Crystal	System	Theory	Remark	Result
gaseous AlMe(OiPr)	name: isopropoxo(methyl)aluminium	G0W0@ωB97X-D3(BJ)//ωB97X-D3(BJ)	not checked against measurements	ionisation energy of occupied level 7, counted from the highest, degenerate levels grouped 12.8 eV; ionisation energy of occupied level 8, counted from the highest, degenerate levels grouped 13.1 eV; ionisation energy of occupied level 9, counted from the highest, degenerate levels grouped 13.6 eV; ionisation energy of occupied level 10, counted from the highest, degenerate levels grouped 13.9 eV; ionisation energy of occupied level 11, counted from the highest, degenerate levels grouped 14.8 eV; ionisation energy of occupied level 12, counted from the highest, degenerate levels grouped 15.4 eV
gaseous Al(tBu)2	name: bis(tert-butyl)aluminium	G0W0@ωB97X-D3(BJ)//ωB97X-D3(BJ)	not checked against measurements	ionisation energy of occupied level 7, counted from the highest, degenerate levels grouped 11.8 eV; ionisation energy of occupied level 8, counted from the highest, degenerate levels grouped 13.1 eV; ionisation energy of occupied level 9, counted from the highest, degenerate levels grouped 13.5 eV; ionisation energy of occupied level 10, counted from the highest, degenerate levels grouped 13.7 eV; ionisation energy of occupied level 11, counted from the highest, degenerate levels grouped 14.8 eV; ionisation energy of occupied level 12, counted from the highest, degenerate levels grouped 15.2 eV
gaseous FeCpEt(CO)	name: carbonyl(cyclopentadienyl)(ethyl)iron	G0W0@ωB97X-D3(BJ)//ωB97X-D3(BJ)	not checked against measurements; a ground state's spin is unsure	ionisation energy of occupied level 7, counted from the highest, degenerate levels grouped 13.1 eV; ionisation energy of occupied level 8, counted from the highest, degenerate levels grouped 13.3 eV; ionisation energy of occupied level 9, counted from the highest, degenerate levels grouped 13.4 eV; ionisation energy of occupied level 10, counted from the highest, degenerate levels grouped 14.0 eV; ionisation energy of occupied level 11, counted from the highest, degenerate levels grouped 14.4 eV; ionisation energy of occupied level 12, counted from the highest, degenerate levels grouped 15.0 eV
gaseous Cu(NHMe)	name: (methylamido)copper	G0W0@ωB97X-D3(BJ)//ωB97X-D3(BJ)	not checked against measurements	ionisation energy of occupied level 7, counted from the highest, degenerate levels grouped 14.1 eV; ionisation energy of occupied level 8, counted from the highest, degenerate levels grouped 15.0 eV; ionisation energy of occupied level 9, counted from the highest, degenerate levels grouped 20.6 eV; ionisation energy of occupied level 10, counted from the highest, degenerate levels grouped 25.6 eV
gaseous GeF4(NH3)	name: amminetetrafluorogermanium	G0W0@ωB97X-D3(BJ)//ωB97X-D3(BJ)	-	ionisation energy of occupied level 7, counted from the highest, degenerate levels grouped 19.4 eV
gaseous Ga(tBu)2	name: bis(tert-butyl)gallium	G0W0@ωB97X-D3(BJ)//ωB97X-D3(BJ)	not checked against measurements	ionisation energy of occupied level 7, counted from the highest, degenerate levels grouped 11.8 eV; ionisation energy of occupied level 8, counted from the highest, degenerate levels grouped 13.1 eV; ionisation energy of occupied level 9, counted from the highest, degenerate levels grouped 13.5 eV; ionisation energy of occupied level 10, counted from the highest, degenerate levels grouped 13.7 eV; ionisation energy of occupied level 11, counted from the highest, degenerate levels grouped 14.8 eV; ionisation energy of occupied level 12, counted from the highest, degenerate levels grouped 15.2 eV
gaseous Zr(NMe2)2(OH)2	name: bis(dimethylamido)dihydroxozirconium	G0W0@ωB97X-D3(BJ)//ωB97X-D3(BJ)	not checked against measurements	ionisation energy of occupied level 7, counted from the highest, degenerate levels grouped 11.8 eV; ionisation energy of occupied level 8, counted from the highest, degenerate levels grouped 12.9 eV; ionisation energy of occupied level 9, counted from the highest, degenerate levels grouped 13.7 eV; ionisation energy of occupied level 10, counted from the highest, degenerate levels grouped 14.9 eV; ionisation energy of occupied level 11, counted from the highest, degenerate levels grouped 15.3 eV; ionisation energy of occupied level 12, counted from the highest, degenerate levels grouped 15.5 eV
gaseous SiCpF	name: (cyclopentadienyl)fluorosilicon	G0W0@ωB97X-D3(BJ)//ωB97X-D3(BJ)	-	ionisation energy of occupied level 7, counted from the highest, degenerate levels grouped 17.5 eV; ionisation energy of occupied level 8, counted from the highest, degenerate levels grouped 17.9 eV; ionisation energy of occupied level 9, counted from the highest, degenerate levels grouped 18.4 eV
gaseous GaEtCl	name: chloro(ethyl)gallium	G0W0@ωB97X-D3(BJ)//ωB97X-D3(BJ)	not checked against measurements	ionisation energy of occupied level 7, counted from the highest, degenerate levels grouped 13.5 eV; ionisation energy of occupied level 8, counted from the highest, degenerate levels grouped 14.0 eV; ionisation energy of occupied level 9, counted from the highest, degenerate levels grouped 15.1 eV; ionisation energy of occupied level 10, counted from the highest, degenerate levels grouped 15.6 eV; ionisation energy of occupied level 11, counted from the highest, degenerate levels grouped 20.5 eV; ionisation energy of occupied level 12, counted from the highest, degenerate levels grouped 24.1 eV
gaseous C6HF5	name: pentafluorobenzene	G0W0@ωB97X-D3(BJ)//ωB97X-D3(BJ)	-	ionisation energy of occupied level 7, counted from the highest, degenerate levels grouped 16.2 eV; ionisation energy of occupied level 8, counted from the highest, degenerate levels grouped 16.7 eV; ionisation energy of occupied level 9, counted from the highest, degenerate levels grouped 16.8 eV; ionisation energy of occupied level 10, counted from the highest, degenerate levels grouped 17.4 eV; ionisation energy of occupied level 11, counted from the highest, degenerate levels grouped 18.0 eV; ionisation energy of occupied level 12, counted from the highest, degenerate levels grouped 18.1 eV
gaseous Sn(dmamp)	name: (1-dimethylamino-2-methyl-2-propoxo)tin	G0W0@ωB97X-D3(BJ)//ωB97X-D3(BJ)	not checked against measurements	ionisation energy of occupied level 7, counted from the highest, degenerate levels grouped 10.1 eV; ionisation energy of occupied level 8, counted from the highest, degenerate levels grouped 11.4 eV; ionisation energy of occupied level 9, counted from the highest, degenerate levels grouped 11.7 eV; ionisation energy of occupied level 10, counted from the highest, degenerate levels grouped 12.3 eV; ionisation energy of occupied level 11, counted from the highest, degenerate levels grouped 12.3 eV; ionisation energy of occupied level 12, counted from the highest, degenerate levels grouped 13.0 eV
gaseous PhSH	name: benzenethiol	G0W0@ωB97X-D3(BJ)//ωB97X-D3(BJ)	-	ionisation energy of occupied level 7, counted from the highest, degenerate levels grouped 13.2 eV; ionisation energy of occupied level 8, counted from the highest, degenerate levels grouped 14.6 eV; ionisation energy of occupied level 9, counted from the highest, degenerate levels grouped 15.6 eV; ionisation energy of occupied level 10, counted from the highest, degenerate levels grouped 15.9 eV; ionisation energy of occupied level 11, counted from the highest, degenerate levels grouped 17.3 eV; ionisation energy of occupied level 12, counted from the highest, degenerate levels grouped 19.4 eV
gaseous CrF	name: chromium monofluoride	G0W0@ωB97X-D3(BJ)//ωB97X-D3(BJ)	not checked against measurements	ionisation energy of occupied level 7, counted from the highest, degenerate levels grouped 33.7 eV
gaseous WOS	name: oxosulfidotungsten	G0W0@ωB97X-D3(BJ)//ωB97X-D3(BJ)	not checked against measurements; a ground state's spin is unsure; spin-contaminated	ionisation energy of occupied level 7, counted from the highest, degenerate levels grouped 20.8 eV; ionisation energy of occupied level 8, counted from the highest, degenerate levels grouped 28.4 eV
gaseous ReH2	name: rhenium dihydride	G0W0@ωB97X-D3(BJ)//ωB97X-D3(BJ)	not checked against measurements; a ground state's spin is unsure	ionisation energy of occupied level 7, counted from the highest, degenerate levels grouped 12.2 eV; ionisation energy of occupied level 8, counted from the highest, degenerate levels grouped 13.4 eV
gaseous GeF3Cl	name: chlorotrifluorogermane	G0W0@ωB97X-D3(BJ)//ωB97X-D3(BJ)	not checked against measurements	ionisation energy of occupied level 7, counted from the highest, degenerate levels grouped 20.7 eV; ionisation energy of occupied level 8, counted from the highest, degenerate levels grouped 26.8 eV; ionisation energy of occupied level 9, counted from the highest, degenerate levels grouped 37.7 eV